Simulation summary

## Mo4RhCr3Cu6O24 (R-3)
r2SCAN meta-GGA results
incompressibility: 224 GPa